Simulation summary

With one-shot HSE06 on r2SCAN+rVV10 orbitals and geometries, we obtain for a substrate-free HfO2 film with a thickness of 8 cation layers, cut parallel to the (011) plane of the polar Pca21 crystal (P ∥ c, F⁻(ads) on the P+ face and substitutional F_O on the P− face, 1 of each per 37 Å² cell) (remark: this method missed its lab check; the k-mesh can miss a band edge) an ionisation energy (from the bulk band edge, polarization's positive face) of 9.49 eV and an ionisation energy (from the bulk band edge, polarization's negative face) of 7.41 eV.